Calculated properties

## Tl$_{4}$BiSb$_{3}$ (#139)
v2-sregTM results
DOS within ~0.2 eV of E$_{F}$: 0.532 states/eV per atom

## Ra$_{2}$YMoO$_{6}$ (#225), +1.5% biaxial strain in the (001) plane, other dimensions held
GAM results
DOS within ~0.2 eV of E$_{F}$: 0.482 states/eV per atom
total energy per atom referenced to zero strain: 5.618 meV atom⁻¹
average in-plane stress (tensile positive): 4.140 GPa

## TiWAl (#63), on the lattice of VWAl
DFT-PBEsol results
DOS within ~0.2 eV of E$_{F}$: 0.775 states/eV per atom
Drude ħω_p (rms average over x, y and z): 4.720 eV
direction-averaged resistivity scaling figure of merit (ρ$_{0λ}$): 8.941 10⁻¹⁶ Ω m²

## V$_{4}$C$_{3}$O (#65)
DFT-PBEsol results
DOS within ~0.2 eV of E$_{F}$: 0.487 states/eV per atom
Voigt–Reuss–Hill shear modulus: 187.2 GPa
VRH Young's modulus: 464.9 GPa
VRH Poisson's ratio: 0.242
polycrystalline longitudinal sound velocity: 9.564 km/s
S-wave velocity of the polycrystalline material: 5.583 km/s

## VIrPd (#194)
DFT-PBEsol results
DOS within ~0.2 eV of E$_{F}$: 1.190 states/eV per atom
Voigt–Reuss–Hill shear modulus: 86.87 GPa
VRH Young's modulus: 235.5 GPa
single-crystal elastic constant C11: 425.9 GPa
single-crystal elastic constant C12: 258.7 GPa
single-crystal elastic constant C13: 138.2 GPa

## Ni2Te (Cmcm), +1.5% biaxial strain in the (010) plane, other dimensions held
hybrid DFT (HSE06) results
DOS within ~0.2 eV of E$_{F}$: 0.523 states/eV per atom

## PtPb$_{2}$ (#225), on the lattice of PtIn2
SCAN results
DOS within ~0.2 eV of E$_{F}$: 0.338 states/eV per atom
average band velocity magnitude at E$_{F}$: 9.904 10⁵ m/s

## HfZrMo$_{2}$ (#225), on the lattice of HfTaMo2
DFT-PBEsol results
remark: doubtful: the average over energy may be far from the value at the Fermi level itself, and can even change the other way
DOS within ~0.2 eV of E$_{F}$: 1.515 states/eV per atom

## Cu$_{3}$Ni (#221), on the lattice of Cu3Al
DFT (LDA) results
DOS within ~0.2 eV of E$_{F}$: 0.579 states/eV per atom
average band velocity magnitude at E$_{F}$: 4.114 10⁵ m/s
largest single-site spin moment (m$_{max}$): 0.000 μB

## Sc$_{3}$SnTe$_{2}$ (#71)
N12 results
DOS within ~0.2 eV of E$_{F}$: 0.423 states/eV per atom

## Rh$_{2}$ZnGe (#225)
SOGGA results
DOS within ~0.2 eV of E$_{F}$: 0.477 states/eV per atom
average band velocity magnitude at E$_{F}$: 4.159 10⁵ m/s
Drude ħω_p (rms average over x, y and z): 5.199 eV
direction-averaged resistivity scaling figure of merit (ρ$_{0λ}$): 13.45 10⁻¹⁶ Ω m²

## Sr$_{2}$CuZn (#160), on the lattice of Sr2PtZn
DFT (r2SCAN) results
DOS within ~0.2 eV of E$_{F}$: 0.673 states/eV per atom
average band velocity magnitude at E$_{F}$: 5.224 10⁵ m/s

## W$_{6}$GeSi$_{2}$ (#189)
TM results
DOS within ~0.2 eV of E$_{F}$: 0.583 states/eV per atom

## CaMgAu$_{2}$ (#123), +3.6% shear strain between [100] and [001]
HISS results
DOS within ~0.2 eV of E$_{F}$: 0.330 states/eV per atom
average band velocity magnitude at E$_{F}$: 9.334 10⁵ m/s
total energy per atom referenced to zero strain: 2.193 meV atom⁻¹
τ: 0.951 GPa

## ThSi2-type YSi2 (I41/amd)
DFT (r2SCAN) results
DOS within ~0.2 eV of E$_{F}$: 0.404 states/eV per atom
Drude ħω_p (rms average over x, y and z): 5.574 eV
ω$_{p}$ (basal plane): 5.077 eV
c-axis Drude plasma frequency: 6.453 eV
direction-averaged resistivity scaling figure of merit (ρ$_{0λ}$): 12.32 10⁻¹⁶ Ω m²
ρ$_{0λ}$ within the basal plane: 13.88 10⁻¹⁶ Ω m²

## YPt$_{5}$Te (#123)
WC results
DOS within ~0.2 eV of E$_{F}$: 0.486 states/eV per atom